[PBEsol] MgSiNSb (#156), -1% uniaxial strain along [0001] (remark: without LO-TO splitting): ω_max(Γ) = 868 cm-1
[PBEsol] CoGe (#194): atomic volume = 13.2 Å³ per atom
[PBEsol] SnSi6C7 (#160), -2.4% uniaxial strain along [0001]: average Poisson strain = 0.301 %
[PBEsol] CsCl-type HfPt (remark: without LO-TO splitting): ω_max(Γ) = 108 cm-1